Simulation summary

When fluorine substituting for oxygen in amorphous indium gallium zinc oxide (In:Ga:Zn = 1:3:6) (O site originally coordinated by Ga (1.84 Å) and three Zn (1.99, 2.01 and 2.07 Å)) is calculated with HSE06 (remark: a learned potential made the glass; not checked against measurements; one site in one model), the reaction energy of filling the O vacancy (negative if favourable) (from ½F2, charge 0 when empty and +1 when filled, Fermi level at the conduction band minimum) is -4.48 eV and the reaction energy of filling the O vacancy (negative if favourable) (from ½F2, charge +2 when empty and +1 when filled, Fermi level at the conduction band minimum) is -4.65 eV.

When the vacancy-mediated Al self-diffusion jump in Ni5Al3 [Cmmm, no. 65] (Al(4j) → equivalent Al site, jump distance 3.28 Å, fractional displacement (0, -0.44, 0), cell with a < b) is calculated with r²SCAN (remark: not checked against measurements), the energy barrier is 3.17 eV.

We ran HSE06 (relaxed in HSE06) on the chlorine-on-oxygen substitutional defect in InGaZnO4 (amorphous, low density, 4.75 g/cm³) (n-type limit (E_F at the CBM), chemical potentials set by ½Cl2 and ½O2, original first shell of the O site: Ga at 1.81 Å, In at 2.05 and 2.21 Å) (remark: a learned potential made the glass; not checked against measurements; one site in one model; may include the glass's own relaxation; the ion has left its site, so it's more like an interstitial near a neutral vacancy) and found that its formation energy (charge -1) is 1.03 eV.

When the rutile polymorph of TiO2 ((101) film strained 50% of the way to the lattice of RuO2, space group P21/c, the ideal rutile cell's axes, single domain at 0 K and fixed strain) is calculated with r2SCAN+rVV10 with PBEsol's Born charges and ε∞ (remark: this method missed its lab check; functionals disagree over twofold along one direction; undoped rutile TiO2 comes out much too soft), the lowest principal static permittivity is 195, the middle principal static permittivity is 232 and the highest principal static permittivity is 349.